First-principles data

W(110) (clean surface), reaction [S]* + HfCp2Me2 → Me* + [S]Hf(C5H5)2Me* (HfCp2Me2 = bis(cyclopentadienyl)dimethylhafnium) at a full inhibitor layer of butanethiol (bound by BuSH → C4H9* + S* + ½ H2; 2.7 per nm²), 1.48 nm² supercell, gas pressure 10 Pa | transition-state theory on r2SCAN+rVV10 (remark: not checked against measurements; from a constrained structure, not a true saddle; with estimated vibrations) | Arrhenius activation energy of the reaction from the adsorbed state (250 °C): 1.53 eV | log10 of the prefactor of the reaction from the adsorbed state in s⁻¹ (250 °C): 10.0 | log10 of the rate constant of the reaction from the adsorbed state in s⁻¹ (250 °C): -4.8 | log10 of the reverse rate constant in s⁻¹ (250 °C): 10.5 | log10 of the forward rate per site in s⁻¹, ignoring the reverse reaction (250 °C): -12.1
amorphous SiO2 surface bearing 4.1 OH groups per nm², reaction O-H* + Ru(C6H6)(chd) → O-Ru(C6H6)(chd·H)* (Ru(C6H6)(chd) = (benzene)(1,3-cyclohexadiene)ruthenium) at a full inhibitor layer of acetic acid (bound by AcOH + OH* → C2H3O2* + H2O; 3.4 per nm²), 1.45 nm² supercell, gas pressure 10 Pa | transition-state theory on optB88-vdW//r2SCAN+rVV10 (remark: not checked against measurements; a spectator ligand has slipped on or left its metal; one patch of a glass that a learned potential made; the slab has a lower form; with estimated vibrations) | Arrhenius activation energy of the reaction from the adsorbed state (250 °C): 2.38 eV | log10 of the rate constant of the reaction from the adsorbed state in s⁻¹ (250 °C): -10.4 | log10 of the reverse rate constant in s⁻¹ (250 °C): 2.7 | log10 of the forward rate per site in s⁻¹, ignoring the reverse reaction (250 °C): -16.0
amorphous TiO2 surface bearing 4.1 OH groups per nm², reaction [C4H10O3P]H* + HfCl4 → [C4H10O3P]HfCl3* + HCl at a full inhibitor layer of butylphosphonic acid (bound by BuPO3H2 + OH* → PC4H10O3* + H2O; 3.4 per nm²), less one molecule per cell,, 1.46 nm² supercell, gas pressure 10 Pa | transition-state theory on rev-vdW-DF2//r2SCAN+rVV10 (remark: not checked against measurements; an unconfirmed saddle; one patch of a glass that a learned potential made; the reference layer relaxed to a lower form; with estimated vibrations) | Arrhenius activation energy of the reaction from the adsorbed state (250 °C): 0.64 eV | log10 of the rate constant of the reaction from the adsorbed state in s⁻¹ (250 °C): 6.9 | log10 of the reverse rate constant in s⁻¹ (250 °C): 11.6 | log10 of the reaction probability per collision (250 °C): 0.0
amorphous Al2O3 with 7.2 OH per nm², carrying the product of MoF6 → MoF5* + F* (with one of the surface's O pulled off it and onto the Mo in the product's settled form, so that the unit has no bond to the surface), reaction MoOF5* + H2 → MoHOF4* + HF, 1.11 nm² supercell, gas pressure 10 Pa | transition-state theory on ωB97M-V//r2SCAN+rVV10 (remark: not checked against measurements; one patch of a glass that a learned potential made; the precursor's own reaction is doubtful; the slab has a lower form) | Arrhenius activation energy of the reaction from the adsorbed state (250 °C): 1.73 eV | log10 of the rate constant of the reaction from the adsorbed state in s⁻¹ (250 °C): -5.7 | log10 of the reverse rate constant in s⁻¹ (250 °C): 1.7 | Arrhenius activation energy of desorption of the gaseous product (250 °C): 0.32 eV | log10 of the rate constant of desorption of the gaseous product in s⁻¹ (250 °C): 12.6 | log10 of the reaction probability per collision (250 °C): -19.0
a-Si3N4 surface bearing 4.3 NH2 groups and 4.3 NH groups per nm², reaction N-H* + SiH3(nBu) → N-SiH2(nBu)* + H2 (SiH3(nBu) = butylsilane), 1.16 nm² supercell, gas pressure 10 Pa | transition-state theory on optB88-vdW//r2SCAN+rVV10 (remark: r2SCAN+rVV10 missed its lab check on sticking probabilities; its edge-sharing tetrahedra may be unusually reactive; one patch of a glass that a learned potential made; the slab has a lower form) | Arrhenius activation energy of the reaction from the adsorbed state (250 °C): 1.46 eV | log10 of the rate constant of the reaction from the adsorbed state in s⁻¹ (250 °C): -2.5 | log10 of the reverse rate constant in s⁻¹ (250 °C): -7.9 | log10 of the reaction probability per collision (250 °C): -13.1
amorphous HfO2 surface bearing 6.7 OH groups per nm², reaction [C4H10O3P]H* + Hf(OtBu)4 → [C4H10O3P]Hf(OtBu)3* + tBuOH (Hf(OtBu)4 = tetrakis(tert-butoxo)hafnium) at a full inhibitor layer of butylphosphonic acid (bound by BuPO3H2 + OH* → PC4H10O3* + H2O; 3.3 per nm²), 1.19 nm² supercell, gas pressure 10 Pa | transition-state theory on rev-vdW-DF2//r2SCAN+rVV10 (remark: not checked against measurements; crowded by its periodic images; one patch of a glass that a learned potential made; with estimated vibrations) | Arrhenius activation energy of the reaction from the adsorbed state (250 °C): 1.59 eV | log10 of the rate constant of the reaction from the adsorbed state in s⁻¹ (250 °C): -5.0
Ru(0001) (clean surface), reaction Hf(NMe2)4 → C8H23HfN4* + H* (by C-H scission; Hf(NMe2)4 = tetrakis(dimethylamido)hafnium) at a full inhibitor layer of 1-hexyne (bound by BuCCH → C6H9* + ½ H2; 6.3 per nm²), 1.57 nm² supercell, gas pressure 10 Pa | transition-state theory on r2SCAN+rVV10 (remark: not checked against measurements; a surface atom is drawn up, over an unknown barrier; from a constrained structure, not a true saddle; with estimated vibrations) | Arrhenius activation energy of the reaction from the adsorbed state (250 °C): 6.30 eV | log10 of the prefactor of the reaction from the adsorbed state in s⁻¹ (250 °C): 8.6 | log10 of the rate constant of the reaction from the adsorbed state in s⁻¹ (250 °C): -52.1 | log10 of the reaction probability per collision (250 °C): -66.1
Cu(111) (clean surface), reaction Hf(NMe2)4 → C8H23HfN4* + H* (by C-H scission; Hf(NMe2)4 = tetrakis(dimethylamido)hafnium) at a full inhibitor layer of CF3COOH (bound by CF3COOH → C2O2F3* + ½ H2; 6.1 per nm²), 1.48 nm² supercell, gas pressure 10 Pa | transition-state theory on optB88-vdW//r2SCAN+rVV10 (remark: not checked against measurements; a higher saddle may lie on the way; a surface atom is drawn up, over an unknown barrier; an unconfirmed saddle; the adsorbed precursor is ionized, so this holds only at about one per cell; the inhibitors move aside, over an unknown barrier; with estimated vibrations) | Arrhenius activation energy of the reaction from the adsorbed state (250 °C): 3.03 eV | log10 of the rate constant of the reaction from the adsorbed state in s⁻¹ (250 °C): -19.3